| compound | space group | functional | unscreened Drude plasma frequency ħω_p [eV] | energy of the lowest plasmon mode [eV] | photon-energy span of the clear window above the plasmon [eV] | quasi-static Q_LSPR (−ε1/ε2) at 633 nm | percentage of solar radiation absorbed by an opaque slab [%] | T_lum (film thickness 10 nm) [%] |
|---|---|---|---|---|---|---|---|---|
| Ba2AgTeO6 | Fm-3m | r²SCAN | 2.74 | 1.19 | 0.00 | 0.30 | 73 | 93 |